Simulation summary

Task: estimate the MACE-MPA-0 (machine-learned potential) result for CaMg2P2O8 (P-3).
Answer: lowest optical phonon frequency at Γ (imaginary shown as negative) 98.14 cm⁻¹

Task: estimate the MACE-MPA-0 (machine-learned potential) result for CdGa$_{2}$SnO$_{6}$ (C2/c, No. 15).
Answer: lowest optical phonon frequency at Γ (imaginary shown as negative) 59.42 cm⁻¹